{"compound": "Ca2NiC2", "space_group": "C2/c", "method": "r2SCAN", "number of 3d electrons per nickel atom in filled states": 8.9, "centre of gravity of the occupied Ni 3d states with respect to the Fermi energy [eV]": -2.56, "number of 2p electrons per carbon atom in filled states": 3.6, "centre of gravity of the occupied C 2p states with respect to the Fermi energy [eV]": -5.42}
{"compound": "IrInGe", "space_group": "P4/nmm", "method": "r2SCAN", "bare intraband plasma frequency ħω_p [eV]": 6.32, "minimum principal-axis bare plasma energy ħω_p,min [eV]": 5.64, "first (lowest) plasmon energy [eV]": 14.98, "−Re(ε)/Im(ε) at a wavelength of 633 nm": 0.54, "α_s (opaque sample) [%]": 34, "daylight transmittance of a 10 nm film [%]": 38}
{"compound": "Ti3Te2Se2", "space_group": "C2/m", "method": "r2SCAN", "mean net atomic charge of Ti from Bader analysis [e]": 1.43, "mean net atomic charge of Te from Bader analysis [e]": -0.99, "mean net atomic charge of Se from Bader analysis [e]": -1.15}
{"compound": "Y3SnN2", "space_group": "P6_3/mmc", "method": "r2SCAN", "Y–N nearest-neighbor distance [Å]": 2.38, "Y–Sn nearest-neighbor distance [Å]": 3.24}
{"compound": "LiGeSe2", "space_group": "P-1", "method": "r2SCAN", "bulk modulus K [GPa]": 22}
{"compound": "Ca3YCo8P8", "space_group": "P4/mmm", "method": "r2SCAN", "average volume per atom [Å³ per atom]": 13.9}
{"compound": "MnNiP", "space_group": "Pnma", "method": "r2SCAN", "remark": "metallic, and in good metals electrons carry most of the heat", "Pugh's ratio B/G": 1.81, "compressional wave velocity [km/s]": 5.96, "speed of sound (transverse waves) [km/s]": 3.36, "average sound velocity [km/s]": 3.74, "T_Debye [K]": 488, "minimum lattice thermal conductivity [W/mK]": 1.4}
{"compound": "NaTl2InCl6", "space_group": "P2_1/c", "method": "r2SCAN+rVV10", "average volume per atom [Å³ per atom]": 26.8}
{"compound": "Sc4PtGa3", "space_group": "P4/mmm", "method": "r2SCAN", "DOS at the Fermi level (SOC included) [per eV per atom]": 0.35}
{"compound": "La2Rh4AgSb3", "space_group": "P-4m2", "method": "r2SCAN", "bare intraband plasma frequency ħω_p [eV]": 3.03, "minimum principal-axis bare plasma energy ħω_p,min [eV]": 2.39, "first (lowest) plasmon energy [eV]": 13.51, "α_s (opaque sample) [%]": 48, "daylight transmittance of a 10 nm film [%]": 27, "width of the energy range where the principal components of Re ε differ in sign [eV]": 0.00}
{"compound": "MgRhBi2", "space_group": "P-3m1", "method": "r2SCAN", "main component V_zz of the EFG tensor at Bi [×10²¹ V/m²]": 11.0, "asymmetry parameter η of the Bi EFG tensor": 0.00, "Bi quadrupolar coupling constant C_Q (absolute value) [MHz]": 112, "highest pure quadrupole resonance frequency of bismuth [MHz]": 18.7}
{"compound": "MgWB4", "space_group": "P6/mmm", "method": "r2SCAN", "bulk modulus K [GPa]": 222}
{"compound": "HfCo4As2", "space_group": "P4_2/mnm", "method": "r2SCAN", "mean net atomic charge of Hf from Bader analysis [e]": 1.74, "mean net atomic charge of Co from Bader analysis [e]": 0.03, "mean net atomic charge of As from Bader analysis [e]": -0.92}
{"compound": "Sc4Co3Ru", "space_group": "P4/mmm", "method": "r2SCAN", "shear modulus μ [GPa]": 65.9, "Young's modulus [GPa]": 164, "Poisson coefficient": 0.24, "ρ_calc [g/cm^3]": 6.03, "bulk modulus of elasticity [GPa]": 106, "A^U": 0.19}
{"compound": "K3Rh2IrO6", "space_group": "C2/m", "method": "HSE06", "computed electronic band gap [eV]": 2.93}
{"compound": "HfFe2Pd9", "space_group": "P4/mmm", "method": "r2SCAN", "Fe–Pd nearest-neighbor distance [Å]": 2.71, "NN Pd–Pd separation [Å]": 2.73, "Hf–Pd nearest-neighbor distance [Å]": 2.77}